Simulation summary

When aluminum-site lithium (Li_Al) in wurtzite AlN [P63mc] (charge 0, spin 1, about Cs symmetry, nucleus: Al with 4 N at 1.87 to 1.91 Å, 1.91 Å from the atom with the most spin) is calculated with PBEsol on HSE06 geometries (remark: the isotropic part lacks core polarization), the isotropic ²⁷Al hyperfine coupling a is -8.91 MHz and the axial ²⁷Al hyperfine coupling b (A∥ = a + 2b) is 0.58 MHz.
We ran r2SCAN on HSE06 geometries on interstitial ruthenium (Ru_i) in alpha-Al2O3 (charge +3, spin 1/2, about C1 symmetry, nucleus: Al with 6 O at 1.80 to 2.12 Å, 3.49 Å from the atom with the most spin) (remark: the isotropic part lacks core polarization) and found that its isotropic ²⁷Al hyperfine coupling a is 7.62 MHz and its axial ²⁷Al hyperfine coupling b (A∥ = a + 2b) is 1.03 MHz.